We ran r²SCAN on MnCu4Al5 (space group P4/mmm, No. 123) (-2.25% biaxial strain in the (100) plane) and found that its DOS within ~0.2 eV of E_F is 0.295 states/eV per atom, its spin polarization P close to the Fermi level is -2.03 % and its largest on-site spin moment is 2.323 μ_B.
We ran optB88-vdW on WMo2Te6 (space group C2/m, No. 12) (remark: doubtful: the average over energy may be far from the value at the Fermi level itself, and can even change the other way) and found that its DOS within ~0.2 eV of E_F is 0.548 states/eV per atom.
We ran N12-SX on Sc2TiPd (space group P4/mmm, No. 123) and found that its DOS within ~0.2 eV of E_F is 0.723 states/eV per atom and its average Fermi velocity is 4.517 10⁵ m/s.
When SrRhBr6 (space group R-3m, No. 166) is calculated with BEEF-vdW, the DOS within ~0.2 eV of E_F is 0.920 states/eV per atom, the spin polarization P close to the Fermi level is -72.18 % and the largest on-site spin moment is 0.469 μ_B.
We ran HSE06 on L10 VIr (space group P4/mmm, No. 123) and found that its DOS within ~0.2 eV of E_F is 0.769 states/eV per atom, its average Fermi velocity is 5.814 10⁵ m/s, its Voigt–Reuss–Hill shear modulus is 133.4 GPa, its Hill Young's modulus E_H is 350.7 GPa, its single-crystal elastic constant C11 is 541.2 GPa and its single-crystal elastic constant C12 is 189.9 GPa.
When Cs2WCl4I2 (space group I4/mmm, No. 139) is calculated with r²SCAN, the DOS within ~0.2 eV of E_F is 1.301 states/eV per atom.
When VGe2 (vanadium digermanide) (space group P6222, No. 180) (-1% biaxial strain in the (0001) plane) is calculated with LDA (remark: doubtful: the average over energy may be far from the value at the Fermi level itself, and can even change the other way), the DOS within ~0.2 eV of E_F is 0.632 states/eV per atom.
We ran LDA on Nb3MoN4 (space group P-6m2, No. 187) (+1% biaxial strain in the (0001) plane) and found that its DOS within ~0.2 eV of E_F is 0.288 states/eV per atom.
We ran MS-B86bl on Cu3GaS6 (space group Cmmm) (remark: doubtful: it relaxed to a cell whose proportions differ from the given one's by over 8%) and found that its DOS within ~0.2 eV of E_F is 0.575 states/eV per atom.
When V2MoO6 (space group P-31m, No. 162) (+1.2% biaxial strain in the (0001) plane) is calculated with TM, the DOS within ~0.2 eV of E_F is 0.302 states/eV per atom, the spin polarization P close to the Fermi level is 97.17 % and the largest on-site spin moment is 1.404 μ_B.
When 1T-hafnium ditelluride (+1.6% uniaxial strain along [11-20], other dimensions held) is calculated with r2SCAN+rVV10, the DOS within ~0.2 eV of E_F is 0.143 states/eV per atom.
We ran PBEsol on W4Mo3 (space group I4/mmm, No. 139) (+2% uniaxial strain along [110], other dimensions held) (remark: doubtful) and found that its DOS within ~0.2 eV of E_F is 0.498 states/eV per atom.
We ran PBEsol+SOC on Li2MoF6 (lithium hexafluoromolybdate(IV)) (space group P312, No. 149) and found that its DOS within ~0.2 eV of E_F is 0.829 states/eV per atom, its largest on-site spin moment is 1.674 μ_B and its maximum absolute local orbital moment is 0.258 μ_B.
When CoNiW2P4 (space group P-3m1) is calculated with v2-sregTM, the DOS within ~0.2 eV of E_F is 0.321 states/eV per atom.
When WNi4 (space group I4/m, No. 87) (+2.4% uniaxial strain along [110]) is calculated with r2SCAN+rVV10, the DOS within ~0.2 eV of E_F is 0.858 states/eV per atom.
When BaIrIn2 (space group Cmcm) (at 2 GPa) is calculated with r²SCAN, the DOS within ~0.2 eV of E_F is 0.439 states/eV per atom.
We ran LDA on 1T-titanium diselenide and found that its DOS within ~0.2 eV of E_F is 0.326 states/eV per atom and its average Fermi velocity is 4.137 10⁵ m/s.
When CdSiSe (space group P3m1) (at 1 GPa) is calculated with r²SCAN, the DOS within ~0.2 eV of E_F is 0.333 states/eV per atom and the average Fermi velocity is 7.983 10⁵ m/s.
We ran HSE06 on CsHg4Bi3 (space group P4/mmm, No. 123) (remark: doubtful) and found that its DOS within ~0.2 eV of E_F is 0.321 states/eV per atom.
When SrZn3Ga (space group I4mm, No. 107) is calculated with LDA, the DOS within ~0.2 eV of E_F is 0.457 states/eV per atom.
We ran r²SCAN on Mo3Co2NiSi3 (space group P3m1, No. 156) and found that its DOS within ~0.2 eV of E_F is 0.533 states/eV per atom.
When Nb6Ni3Pt (space group Amm2, No. 38) (at 8 GPa) is calculated with PBEsol, the DOS within ~0.2 eV of E_F is 0.686 states/eV per atom.
When PtAu5 (space group P-62m) (-1% uniaxial strain along [1-100]) is calculated with r²SCAN, the DOS within ~0.2 eV of E_F is 0.310 states/eV per atom and the longitudinal stress in uniaxial tension (+) or compression (−) is -1.553 GPa.
We ran vdW-DF2 on MgRuCuZn (space group Pmmm, No. 47) and found that its DOS within ~0.2 eV of E_F is 0.448 states/eV per atom and its average Fermi velocity is 4.077 10⁵ m/s.